With r2SCAN+SOC, we obtain for Ti3InAl2 (P4/mmm) a near-Fermi-level density of states (DOS, window half-width ≈ 0.4 eV) of 0.767 states/eV per atom.
Calculations on a neutral P-on-Ga antisite (site 5 of 6) in Ga2PSb (P1) (24-atom cell) with DFT (r2SCAN) yield a mean outward displacement of first-shell atoms from the defect site of 0.016 Å and a largest atomic shift in the host crystal of 0.111 Å.
Calculations on the (100) AgRh₂Zr₂ surface (P4/mbm, No. 127) (3.7 Å film) with r2SCAN+SOC (remark: doubtful) yield a near-Fermi-level density of states (DOS, window half-width ≈ 0.2 eV) of 0.713 states/eV per atom.
With MACE-MPA-0 (machine-learned potential), we obtain for Co_Ni (next to 12 Ni) in SnNi₇ (Fm3̄m, No. 225) (1 in 28) an energy of substitution of -0.03 eV.
With r2SCAN+rVV10, we obtain for a neutral Hf-on-Zr antisite (site 2 of 2) in HfZr2TaSe8 (P2/m) (24-atom cell) a near-Fermi-level density of states (DOS, window half-width ≈ 0.4 eV) of 0.297 states/eV per atom.
With hybrid DFT (HSE06), we obtain for the (100) ZnLiPO₄ surface (I4̄, No. 82) (7.1 Å film) a specific surface energy of 0.66 J/m².
Calculations on Ge2Bi3SbTe8 (Pm) with r2SCANh (remark: doubtful: it includes the strain energy of another functional's geometry) yield a ΔE_mix vs. R3̄m GeBi₂Te₄ and R3̄m GeSb₂Te₄ of 0.219 meV per atom.
Calculations on Cl_Br (site 1 of 6) in GaRbBr₆ (P1, No. 1) (2.78% Cl) with hybrid DFT (HSE06) yield a calculated maximum bandgap in the neighbourhood of the Fermi energy of 3.414 eV and a calculated gap between the highest occupied and lowest unoccupied levels of 3.414 eV.
With DFT (r2SCAN), we obtain for neutral Hᵢ in Al₁₂NiRu (Amm2, No. 38) (28-atom cell) a near-Fermi-level density of states (DOS, window half-width ≈ 0.4 eV) of 0.365 states/eV per atom.
With DFT (PBEsol), we obtain for a neutral Zn-on-Sn antisite in CdZn3Sn2O8 (R-3m) (28-atom cell, from the pure elements) an E_form of 3.32 eV.
With MACE-MPA-0 (machine-learned potential), we obtain for GaAlNi₈Fe₆ (Cmmm, No. 65) a formation energy from the elements of -0.15 eV/atom.
Calculations on the (100) Hf₂Si surface (I4/mcm, No. 140) (6.5 Å film) with hybrid DFT (HSE06) yield a workfunction of 2.76 eV.
With PET-OMat-S (machine-learned potential), we obtain for neutral v_Ir (5-fold site) in Ir₂LaGeP (P4/nmm, No. 129) (30-atom cell, from the pure elements) an E_form of 1.17 eV.
Calculations on Ru₂MnAs (Fm3̄m, No. 225) with DFT (PBEsol) (remark: without LO-TO splitting) yield an ω_max(Γ) of 254 cm⁻¹.
Calculations on Cs_K in MnAuK₂Br₆ (P1̄, No. 2) (1 in 6) with DFT (r2SCAN) yield an energy of substitution of -0.27 eV.
With DFT (LDA), we obtain for C substituting for N (site 3 of 4) in Ga3Al3N4P2 (P3m1) (1 in 12) a near-Fermi-level density of states (DOS, window half-width ≈ 0.4 eV) of 0.058 states/eV per atom.